We ran HSE on Ti3N2 in R-3c and found that its density of states N(E) averaged over approximately EF ± 0.2 eV is 0.298 states/eV per atom.
We ran PET-OMAD-S (machine-learned potential) on Rb2LiIrI6 in P-3m1 (at 4 GPa) and found that its cell volume per atom is 30.2 Å3/atom.
We ran HSE on B1 P1 Si2 in No. 122 (at a pressure of 2 GPa) and found that its min. optical phonon freq. at Γ (imag. as negative) is 212.9 1/cm.
When Au1 K1 Se2 in No. 127 ((100) in-plane biaxial strain of -2%) is calculated with BEEF-vdW, the min. optical phonon freq. at Γ (imag. as negative) is 20.86 1/cm.